rev-vdW-DF2 predicts that Al(C2H5)2Cp adsorbed on Al/Sc-terminated Al3Sc(111) has a r_max(C–C), adsorbate-internal bonds of 1.55 angstrom.
rev-vdW-DF2 predicts that Al(acac)(CH3) adspecies on the (110) surface of Al/Co-terminated CoAl (acac: acetylacetonate) (remark: the program warned about an electronic state) has a r_max(C–C), adsorbate-internal bonds of 1.52 angstrom, an intra-adsorbate Al–O bond length of 1.88 angstrom and a longest C-O bond length in the adsorbate of 1.46 angstrom.
rev-vdW-DF2 predicts that cyclo-CH(CH2CH3)CH2CH2CH2CH2 adsorbed on Ir(211) has a r_max(C–C), adsorbate-internal bonds of 1.55 angstrom and a longest C-H bond length in the adsorbate of 1.16 angstrom.
rev-vdW-DF2 predicts that Al(hfac)Cl2 adsorbed on Al-terminated θ-CuAl2(001) (hfac: hexafluoroacetylacetonate) has a r_max(C–C), adsorbate-internal bonds of 1.52 angstrom and a longest C-F bond length in the adsorbate of 1.36 angstrom.
rev-vdW-DF2 predicts that Rh(hfac)(CO) adsorbed on Rh(111) (hfac: hexafluoroacetylacetonate) has a r_max(C–C), adsorbate-internal bonds of 1.55 angstrom and a longest C-F bond length in the adsorbate of 1.36 angstrom.
rev-vdW-DF2 gives MoCp(NO) adsorbed on Mo(321) (remark: some starts fell apart, so it may be short-lived) a r_max(C–C), adsorbate-internal bonds of 1.52 angstrom, an intra-adsorbate C–H bond length of 1.14 angstrom, an intra-adsorbate Mo–N bond length of 2.07 angstrom and an intra-adsorbate N–O bond length of 1.42 angstrom.
rev-vdW-DF2 predicts that the adsorbate cyclo[CH(SiH)CHCHCHCH] on a NiSi(111) slab with Ni and Si both in the terminating layer has a r_max(C–C), adsorbate-internal bonds of 1.55 angstrom.
rev-vdW-DF2 gives the surface ring cyclo[CH2CH2CH2CH2CH2CH2CH2CH2] on Si-terminated PtSi(011) (in the setting with b < a < c) a r_max(C–C), adsorbate-internal bonds of 1.54 angstrom.
rev-vdW-DF2 predicts that the adsorbate cyclo[CH(SiH2)CHCHCHCH] on a CoSi2(110) slab with Co and Si both in the terminating layer has a r_max(C–C), adsorbate-internal bonds of 1.56 angstrom.
rev-vdW-DF2 gives Ti(HN(CH3)2)(NH2)Cp adsorbed on N/Ti-terminated TiN(100) a r_max(C–C), adsorbate-internal bonds of 1.43 angstrom.
rev-vdW-DF2 gives TaCpN(CO) adsorbed on N-terminated ε-TaN(10-11) a r_max(C–C), adsorbate-internal bonds of 1.43 angstrom, an intra-adsorbate C–O bond length of 1.34 angstrom and an intra-adsorbate Ta–N bond length of 2.05 angstrom.
rev-vdW-DF2 predicts that Ru(EtCp)2 adsorbed on Al-terminated RuAl(100) precovered with 1.2 (EtCp) per nm² (1.61 nm² cell) (remark: the search may have missed a lower arrangement of the layer) has a r_max(C–C), adsorbate-internal bonds of 1.53 angstrom and a longest Ru-C bond length in the adsorbate of 2.20 angstrom.
rev-vdW-DF2 gives Rh(acac)2 adsorbed on Al/Rh-terminated RhAl(110) (acac: acetylacetonate) a r_max(C–C), adsorbate-internal bonds of 1.53 angstrom, a longest Rh-O bond length in the adsorbate of 2.21 angstrom, a longest C-O bond length in the adsorbate of 1.45 angstrom and an intra-adsorbate Rh–C bond length of 2.10 angstrom.
rev-vdW-DF2 gives the BH2N(C(CH3)(NCH(CH3)2))(CH(CH3)2)/Cu(111) adsorption system a r_max(C–C), adsorbate-internal bonds of 1.53 angstrom.